DFT results

orthorhombic Pb1 S2 Se2 Zn3 (Cmm2)
functional: MACE-MPA-0 (machine-learned potential)
formation energy: -0.58 eV per atom

GeSiO4 (C2221)
functional: HSE06@PBE
computed minimum direct energy gap: 6.318 eV

MnAl (P4/mmm), spins parallel
functional: MS-B86bl
net magnetization: 1.26 Bohr magnetons per atom

tetragonal Fe2 Mn1 Pd1 Pt2 (P4mm), on the lattice of MnFe2PdNi2
functional: LDA
DOS within ~0.2 eV of EF: 1.122 states/eV per atom
spin polarization near the Fermi level: 16.81 %
maximum local spin moment: 2.562 μB